Simulation summary

## AlB2-type niobium diboride in P6/mmm, +1.2% [11-20]/[0001] shear strain
DFT (r2SCAN) results
electronic DOS in a window of about ±0.2 eV centered on the Fermi energy: 0.330 states/eV per atom
mean Fermi velocity ⟨vF⟩: 8.545 10⁵ m/s
strain energy: 0.994 meV atom⁻¹
shear stress τ: 2.814 GPa

## MgYIr2In2 in P-3m1
DFT (r2SCAN) results
electronic DOS in a window of about ±0.2 eV centered on the Fermi energy: 0.374 states/eV per atom

## Cu2ZnSiSe2Te2 in Fmm2, ε_[001] = +1%, uniaxial
hybrid DFT (HSE06) results
volume: 24 Å^3/atom

## Na2LuScSeS3 in Pm
hybrid DFT (HSE06) results
theoretical energy band gap: 2.7 eV

## CsClF2 in R-3m
PET-MAD-S 1.6 (machine-learned potential) results
lowest ω_opt(Γ) (< 0 if imaginary): 45.00 cm^-1

## RhCu2Al in P4/mmm
hybrid DFT (HSE06) results
remark: doubtful: it includes the strain energy of another functional's geometry
formation energy per atom: -0.5 eV atom⁻¹

## elpasolite-type NaK2GaF6 in Fm-3m
DFT (r2SCAN) results
relative permittivity εr (electronic contribution, averaged over directions): 2.004
long-wavelength refractive index n∞ averaged over polarisation directions: 1.416
optical anisotropy Δn (ne − no): 0.000

## La2CaAl in P4mm
hybrid DFT (HSE06) results
remark: without LO-TO splitting
highest optical phonon frequency at Γ: 213 cm^-1